[RPBE] lone W adatom on stepped Ru(0001) at the B step (triangular microfacet) (remark: the same calculation in r2SCAN+rVV10 missed its lab check on barriers; the adatom is metastable, as it's lower once it enters or rearranges the surface): hopping barrier on the upper terrace = 0.586 eV, hopping barrier along the step's foot = 0.774 eV, barrier for descending the step by a hop, from its upper edge = 1.052 eV, Ehrlich-Schwoebel barrier by a hop (descent saddle less terrace saddle) = 0.667 eV, barrier for descending the step by exchange, from its upper edge = 0.458 eV, Ehrlich-Schwoebel barrier by exchange (descent saddle less terrace saddle) = 0.073 eV